Simulation summary

[LDA (SIESTA, unrelaxed, basis: double-ζ polarised)] a (10-14) grain boundary in Ru, second form: resistance-area product = 0.5093 fΩ m²
[LDA (SIESTA, on a learned potential's structure, single-ζ)] a Σ5(310) grain boundary in Mo with S in hole 1, in a 3-fold cell: resistance-area product = 0.8232 fΩ m²